Computed values

m-hafnium oxide, F–vacancy defect pair (F_O–V_O), charge -2, spin 1/2, on the O site with 4 Hf at a mean 2.20 Å and the O site with 3 Hf at a mean 2.08 Å, about C1 symmetry, nucleus: Hf with 7 O at 2.06 to 2.23 Å, 3.95 Å from the atom with the most spin by r2SCAN on HSE06 geometries (remark: hardly checked against measurements for such a metal; the orbital term is left out, and may be large; the isotropic part lacks core polarization) => isotropic hyperfine coupling constant of ¹⁷⁷Hf 19.0 MHz, b(¹⁷⁷Hf) in A∥ = a + 2b -0.79 MHz